Crystal	System	Functional	Remark	Zn 1s binding energy shift without final-state effects, relative to the Zn average in the defect-free film [eV]	Change in the atom's initial-state Zn 1s binding energy on introducing the defect [eV]
amorphous InGaZnO4	Zn atom (bonded to 4 O; 3.82 Å from the defect) at an O vacancy (charge +2; the missing O was bonded to 3 In and 1 Zn; nearest metals In at 2.2 Å, Zn at 2.3 Å, In at 2.4 Å, In at 2.6 Å and Ga at 3.1 Å)	r²SCAN	not checked against measurements; a learned potential made the glass; without the cell's charged background, about 0.2 eV higher per unit of positive charge; with the core hole its sign may differ	0.14	0.10